Simulation summary

compound & symmetry & system & functional & remark & electron affinity [eV] & observed \\
\hline
Ga$_2$TeSe & P3m1 & 2D sheet, layer count 2 & PBE0@PBE & doubtful & 3.95 & - \\
SnSi3 & Fmm2 & (010) surface, 9.7 Å film, hydrogen-capped & PBE & - & 3.77 & - \\
(11$\bar{2}$0) Ga$_3$Al$_2$Sb$_5$ surface & R3m & film thickness 6.6 Å & LDA & - & 4.80 & - \\
HfPtS$_4$ & - & 2D sheet & PBEsol & - & 5.18 & - \\
(110) rutile TiO$_2$ surface & P4$_2$/mnm & film thickness 9.7 Å & PBEsol & - & 6.04 & TiO2 (rutile, P42/mnm): electron affinity = 4 eV (single crystal, derived from Au barrier height, assuming effective mass 9 m0, Au Schottky barrier) \\
(110) MgWO$_4$ surface & I4$_1$/amd & film thickness 7.1 Å & SCAN & - & 3.35 & - \\
(001) rock-salt KI surface & - & film thickness 18.0 Å & LAK & - & 1.62 & KI (Fm-3m): electron affinity = 1.1 eV \\
(010) InGaPAs surface & Cm & film thickness 8.2 Å & PBE+D3 & - & 3.94 & - \\
InGaN$_2$ & - & (11$\bar{2}$0) thin film, film thickness ~8 Å, plane indexed on the ordered lattice, Sc replacing the outermost In atoms & rSCAN & - & 2.85 & - \\
ScZnInO4 & R3m & (11-20) surface, 6.8 Å film & r2SCAN & - & 3.32 & - \\
(110) tetragonal MgF$_2$ surface & - & film thickness 13.1 Å & PBE0 & - & 1.98 & - \\
(100) CaSb$_2$ surface & Cmcm & film thickness 4.6 Å & r2SCAN & - & 3.74 & - \\
Ge$_4$H & - & 2D sheet, H → F in the outermost H layer & PBE & - & 7.06 & - \\
WMoSe3Te & Pmn21 & sheet, 1 layer & optB88-vdW & doubtful & 4.08 & - \\
rhombohedral CrCl3 & R-3 & sheet, 2 layers & LDA & - & 5.16 & - \\
(11$\bar{2}$0) Mg$_2$Hg$_2$S$_3$Se surface & R3m & film thickness 8.4 Å & r2SCAN & - & 4.26 & - \\
As2Se3 & C2/m & sheet, 1 layer & LDA & - & 4.40 & - \\
Ta$_2$O$_5$ & - & (010) thin film, film thickness ~13 Å & PBE & - & 4.52 & - \\
(10$\bar{1}$0) Al$_5$InSb$_6$ surface & P31m & film thickness 13.1 Å & LDA & - & 4.22 & - \\
(11$\bar{2}$0) GaAl$_3$Sb$_4$ surface & R3m & film thickness 6.5 Å & r2SCAN+D3(BJ) & - & 4.90 & - \\
(001) rock-salt PbS surface & Fm$\bar{3}$m & film thickness 5.9 Å & PBEsol & - & 2.89 & PbS (Fm-3m): electron affinity = 4.6 eV (300 K) \\
YScN$_2$ & - & (100) thin film, film thickness ~8 Å, {110}-oriented with respect to the parent cubic axes, Ga in place of the outermost Y & PBEsol & - & 4.38 & - \\
ZrSnS$_4$ & P2/m & 2D sheet, layer count 3 & r2SCAN+rVV10 & - & 6.44 & - \\
alpha-SnO & - & 2D sheet, layer count 3 & RPBE+D3 & - & 3.67 & SnO (P4/nmm): electron affinity = 3.8 eV (printed film about 4 nm thick, UPS) \\
(11$\bar{2}$0) Al$_2$PSb surface & R3m & film thickness 8.2 Å & SCAN & - & 4.27 & - \\
Mo$_2$SSe$_3$ & Cm & 2D sheet, layer count 3 & r2SCAN+rVV10 & doubtful & 3.89 & - \\
(010) LaYO$_3$ surface & P2$_1$/m & film thickness 5.6 Å & PBEsol & - & 1.32 & - \\
SnSiO4 & Cmmm & (010) surface, 9.7 Å film & PBEsol & - & 5.66 & - \\
SnPtS$_2$Se$_2$ & P2/m & 2D sheet, layer count 2 & r2SCAN+rVV10 & - & 4.82 & - \\
InGaSbAs & P3m1 & (11-20) surface, 6.6 Å film & HSE06 & - & 4.12 & - \\
InGaS$_2$ & R3m & 2D sheet, layer count 2 & r2SCAN+D4 & doubtful & 4.70 & - \\
(110) zinc-blende SiGe surface & F$\bar{4}$3m & H-terminated 4.0 Å slab & LDA & - & 2.89 & - \\